Simulation summary

Hf3Ta2S2Se8 (space group Cm), sheet, 1 layer | r2SCAN+D3(BJ) | theoretical band gap 0.00 eV
Ga2ZnAu2 (space group P6_3/mmc), Cd_Au, on 1 of 12 sublattice sites | PET-OMAD-S (machine-learned potential) | substitutional energy 0.84 eV
LaCa4 (space group R-3m) | PET-OMat-S (machine-learned potential) | mean atomic volume 40.9 Å^3/atom
AlTa4C3 (space group P6_3/mmc) | M11-L | N(E) within ~0.4 eV of E_F 0.319 states/eV per atom
cubic Laves phase Cr2Ta, Fe_Ta, on 1 of 8 sublattice sites | rev-vdW-DF2 | N(E) within ~0.4 eV of E_F 1.029 states/eV per atom | spin polarisation of the electronic states near the Fermi level -4.93 % | total magnetization of the cell 4.151 Bohr magnetons | maximum atom-resolved spin moment 2.561 Bohr magnetons
Cd3S2Te (space group Fdd2) | LDA (remark: doubtful: it includes the strain energy of another functional's geometry) | ΔH_f -0.53 eV atom⁻¹
Ni5Pt6Mo, thin (001)-oriented layer, approximately 11 Å in thickness, {110}-oriented with respect to the parent tetragonal axes | optPBE-vdW | magnetization M 0.19 Bohr magnetons per atom
Pb4Sn2S2TeSe3 (space group Cm) | PBEsol | ΔH_f -0.47 eV atom⁻¹
Sn3P4 (11-20) (space group R-3m), thickness t = 6.1 Å | PBEsol | vacuum work function 4.41 eV
ordered GaP0.8Sb0.2 (010) (space group Cm), thickness t = 5.9 Å | HSE06 | theoretical smallest valence-to-conduction band gap at the same k-point 1.281 eV
Sn2AuPdNi8 (space group P-1) | AM05 | N(E) within ~0.4 eV of E_F 1.388 states/eV per atom
ZrNi2Ge2 (space group I4/mmm) | r2SCAN | cell parameter a 3.836 Å | lattice parameter c 9.953 Å
Ru2Ge (space group Pnma) | PET-OMat-S (machine-learned potential) | ΔH_f -0.07 eV atom⁻¹
PtAuAg2 (space group P-6m2), (11-20) surface, 8.4 Å film | EAM (force field) | surface formation energy 1.41 J/m^2
CuMnBa4Si6 (space group Fmm2) | SevenNet-0 (machine-learned potential) (remark: not the ground state) | VRH shear modulus G 20.19 GPa | VRH Young's modulus 52.70 GPa | highest Gamma-point phonon wavenumber of the calculated cell 320.6 cm-1 | formation energy referenced to the Fmmm phases of Ba2CuSi3 and Ba2MnSi3 3.460 meV/atom | VRH Poisson's ratio 0.305 | longitudinal acoustic velocity (polycrystalline average) 4.009 km/s
PdCs3H5 (space group P4/mbm), V_Cs[0] (10-fold site), cell size N_atoms = 36 | r2SCAN+rVV10 | theoretical largest energy gap near the Fermi level 2.639 eV | theoretical energy gap between occupied and unoccupied states 0.000 eV
MoNbSSe3 (space group Pmm2), As_S, on 1 of 4 sublattice sites | HSE06+D3(BJ) | N(E) within ~0.4 eV of E_F 0.338 states/eV per atom
PdPtFe2 (space group P2/m) | r2SCAN | N(E) within ~0.4 eV of E_F 0.598 states/eV per atom | spin polarisation of the electronic states near the Fermi level -53.73 % | maximum atom-resolved spin moment 3.194 Bohr magnetons
IrSc2Mg, thin (110)-oriented layer, ~9 Å thick, indexed on the ordered crystal's axes, outermost Ir replaced by Co | HSE06 | theoretical band gap 0.00 eV
EuIrSn2 (space group Cmcm), (001) surface, 7.5 Å film | HISS | vacuum work function 4.08 eV
ZnAu5Pd2 (space group Pbam), Ni_Au (site 3 of 3), on 1 of 20 sublattice sites | MACE-MPA-0 (machine-learned potential) | substitutional energy 0.42 eV
Ru7Ta6 (10-11) (space group R-3m), thickness t = 8.7 Å | r2SCAN | N(E) within ~0.2 eV of E_F 0.824 states/eV per atom
Ni8SnAs2 (space group P-1) | r2SCAN | cell parameter a 4.464 Å | b-axis length 5.036 Å | lattice parameter c 6.771 Å | ρ_calc 9.147 g/cm3 | mean nearest-neighbour distance 2.329 Å | separation of the closest pair of atoms 2.267 Å
plutonium trihydride (space group P-3m1), Hf_Pu, on 1 of 12 sublattice sites | r2SCAN (remark: doubtful: it includes the strain energy of another functional's geometry) | substitutional energy 1.04 eV
U2Pt2In (space group P42/mnm), (100) surface, 3.7 Å film | LDA | N(E) within ~0.2 eV of E_F 3.129 states/eV per atom | spin polarisation of the electronic states near the Fermi level 56.44 % | maximum atom-resolved spin moment 1.917 Bohr magnetons
cubic strontium titanate (space group Pm-3m), As_Ti, on 1 of 8 sublattice sites | AM05 (remark: doubtful) | total magnetization of the cell 0.231 Bohr magnetons | maximum atom-resolved spin moment 0.048 Bohr magnetons
Mg3Y2SiGe (space group P-1) | r2SCAN | avg. NN distance (Ge) 2.477 Å
CdMg2Se3 (010) (space group Cc), thickness t = 6.3 Å | LDA (remark: doubtful: it includes the strain energy of another functional's geometry) | surface formation energy 0.58 J/m^2
ZrSnS2Se2 (space group P3m1), As substituting for S (next to 3 Zr), 1 in 8 | r2SCAN+D3(BJ) | cell parameter a 3.746 Å | lattice parameter c 11.84 Å | mean dopant–neighbour distance over the 3 closest atoms 2.674 Å | volume change per atom -1.409 %
CuMn2Ge (space group P4/mmm), Cu_Mn[0], 32-atom cell, μ_i = μ_i(pure element) | PBEsol | defect formation energy 0.12 eV
NbTi4CN4 (space group I4/mmm) | TM | N(E) within ~0.4 eV of E_F 0.415 states/eV per atom
Ce6Ge3Br4Cl2 (space group C2/m) | rev-vdW-DF2 | spin polarisation of the electronic states near the Fermi level 75.77 % | maximum atom-resolved spin moment 0.828 Bohr magnetons | formation energy referenced to the P-3m1 phases of Ce2GeBr2 and Ce2GeCl2 2.456 meV/atom